Computed values

Compound; Space group; Functional; Field gradient Vzz (Co) [×10²¹ V/m²]; Field gradient's asymmetry (Co); Quadrupole coupling size (Co) [MHz]; Highest NQR line (Co) [MHz]; Field gradient Vzz (Rh) [×10²¹ V/m²]; Field gradient's asymmetry (Rh)
La8CoRh2Au; P2/m; r2SCAN; -9.32; 0.23; 94.7; 20.2; -11.4; 0.86